formula	space group	functional	result
CoRhIr	Imm2	r²SCAN	ε$_{2}$^inter(3 eV) 17; ε$_{2}$^inter(5 eV) 5.7
La$_{2}$NiGeO$_{6}$	P2$_{1}$/c, No. 14	r²SCAN+U	bulk/shear modulus ratio 2.07; longitudinal acoustic velocity 6.24 km s⁻¹; v$_{t}$ 3.39 km s⁻¹; average sound velocity 3.78 km s⁻¹; T$_{D}$ 494 K; minimum lattice thermal conductivity κ$_{min}$ 1.4 W/(m K)